* low quartz (silicon(IV) oxide), N_{O}-Mg_{Si}, charge -1, spin 1, about C1 symmetry, nucleus: O with 2 Si at 1.60 to 1.62 Å, 2.71 Å from the atom with the most spin: HSE ¹⁷O isotropic hyperfine coupling constant -4.03 MHz, ¹⁷O anisotropic HFCC A_aniso (A∥ = A_iso + 2A_aniso) -1.18 MHz, ¹⁷O quadrupolar coupling constant CQ -5.16 MHz, EFG asymmetry parameter η 0.27, integrated spin magnetization in the atom's Voronoi volume 0.015 electrons, spin-up minus spin-down s occupation in the atom's PAW sphere 0.001 electrons
* freestanding anatase (I41/amd) TiO2 (100) slab with 8 cation layers, biaxially strained by +2%, no adsorbates: r²SCAN+rVV10 (remark: not checked against measurements; the k-mesh can miss a band edge) electron affinity from the bulk CBM, averaged over both surfaces 4.84 eV
* SiO2/Si(001) heterojunction, at interface 1: HSE (remark: one small model of the interface; this method missed its lab check) ΔEV = EV(Si) − EV(a-SiO2) 3.60 eV, conduction band offset, EC(a-SiO2) − EC(Si) 2.75 eV
* reaction Al(C2H5)2(EtCp)* → Al(C2H5)2* + (EtCp)* on Al/Ni-terminated NiAl(110): optB88-vdW//rev-vdW-DF2 (remark: this method puts whole depositions too far uphill; a bond is so stretched that an adsorbate may be little more than its pieces) energy of reaction with all species adsorbed separately -0.23 eV
* N2 adsorbed on hydroxylated hexagonal La2O3(0001), with 10.0 OH per nm², coverage 0.83 per nm², intact: r²SCAN+rVV10 (remark: one of several forms of this termination; the surface is metastable, as it has a lower form) shortest N-La bond length between adsorbate and surface 3.19 Å, largest Δr(N–N) upon adsorption 0.001 Å
* gaseous BCl(dmae), name: chloro(2-dimethylaminoethoxo)boron: ωB97M-V//ωB97X-D3(BJ) (remark: not checked against measurements) adiabatic electron affinity EA_ad (anion fragments into a weakly bound complex) 0.89 eV
* the reaction Ni(tmeda)Cl2(g) + 5/2 SiH4(g) → NiSi2(s) + tmeda(g) + 1/2 SiCl4(g) + 5 H2(g), tmeda: tetramethylethylenediamine: rev-vdW-DF2 (remark: this method missed its lab check, putting depositions too far uphill) reaction energy without zero-point or thermal corrections -2.37 eV, ΔrG at 200 °C, pi = 1 bar for every gas -4.26 eV, ΔrG at 300 °C, pi = 1 bar for every gas -4.60 eV, ΔrG at 400 °C, pi = 1 bar for every gas -4.96 eV
* hydroxylated α-Al2O3(0001), with 15.3 bridging OH per nm², reaction O-H* + Ru(EtCp)(dmpd) → O-Ru(EtCp)* + Hdmpd (first ligand exchange; dmpd = 2,4-dimethylpentadienyl), 1.37 nm² cell: r²SCAN+rVV10 (remark: the saddle covers only part of the step) transition-state interatomic distance of the H–C bond made in the reaction 1.09 Å, transition-state interatomic distance of the Ru–O bond made in the reaction 2.50 Å, TS bond length of the O–H bond that is cleaved 4.09 Å, TS bond length r(Ru–C), shortest of 5 bonds broken in the reaction 2.20 Å, TS bond length r(Ru–C), longest of 5 bonds broken in the reaction 3.92 Å, lower bound on the imaginary frequency of the transition state 47 cm-1
* interface model of monoclinic ZrO2(001) on a-SiO2, O atom (bonded to 2 Zr at 1.93 to 1.95 Å with an angle of 155°; 0.7 Å into the monoclinic ZrO2 from the interface) in a stack: r²SCAN ΔSCF on HSE06 geometries (remark: atoms' shifts narrowly missed their lab check; one small model of the interface) ΔBE of O 1s (reference: mean line inside monoclinic ZrO2) -0.45 eV
* gaseous SCl2⁻, doublet, anion of: sulfur dichloride: ωB97X-D3(BJ) shortest centre–ligand S–Cl bond distance 2.261 Å, center-to-ligand d_max(S–Cl) 2.273 Å, Cl-S-Cl bond angle 151 °
* wz-ZnO with La and compensating vacancies on 8.33% and 4.17% of the cation lattice sites, respectively, relaxed lattice parameters and positions (zero stress), one Zn42La4O48 SQS, no configurational averaging: r²SCAN+rVV10 (remark: not checked against measurements) unit-cell parameter a 3.243 Å, c 5.290 Å
* gaseous HfCp(NH2)3⁺, doublet, cation of: triamido(cyclopentadienyl)hafnium: ωB97X-D3(BJ) largest N–Hf–N bond angle 110 °
* AlN(0001), with NH2 on three in four of the top Al atoms and NH3 on the rest, F atom (in HF, which has no bond to the surface; bonded to H; donating an H bond to F) of reacted F2 (split into HF (with H from the slab, with no bond to the surface) and F (on Al)), coverage 1.00 per nm²: PBEsol ΔSCF on r²SCAN+rVV10 geometries (remark: its lab check passed, but had no case like this; the slab has an unscreened polarization field; the slab's own field lowers the top's lines by roughly 0.55 eV against the substrate's; other products may be lower) F 1s BE (vs. E_vac of the adsorbate-free surface, one-point calibration to experiment) 690.59 eV
* gas-phase dissociative ionization e⁻ + SnH2(thf) → SnH2 + THF⁺ + 2 e⁻, thf: tetrahydrofuran: ωB97M-V//ωB97X-D3(BJ) (remark: not checked against measurements) thermodynamic threshold energy at 0 K 9.93 eV
* monoclinic Al7BN8 (Cm), Zn_{i} defect, atomically ordered alloy: r²SCAN with HSE06 band edges (remark: a lower state may be missing; the guest may have taken a host atom's site; the host's gap may be too narrow) E(+/2+) - E_VBM 2.77 eV, E_CBM - E(+/2+) 2.31 eV, E(0/+) - E_VBM 3.50 eV, E_CBM - E(0/+) 1.59 eV
* orthorhombic nickel monosilicide (Pnma), F_{i} defect: RPBE + defect scattering theory (remark: not checked against measurements; a host atom left its site as it relaxed) Tr(Δρ0)/(3c) (c → 0) 17.7 μΩ cm per at.%